DFT results

DFT-LDA predicts that W5N6 (No. 193) has a density of states within about 0.4 eV of the Fermi level of 0.161 states/eV per atom. DFT-LDA predicts that Ta3Nb2VN6 (No. 143) has a density of states within about 0.4 eV of the Fermi level of 0.160 states/eV per atom. r2SCAN meta-GGA gives TiN (No. 194) a density of states within about 0.4 eV of the Fermi level of 0.401 states/eV per atom. TPSS gives TiTa5Ru6 (P2/m) a density of states within about 0.4 eV of the Fermi level of 0.605 states/eV per atom.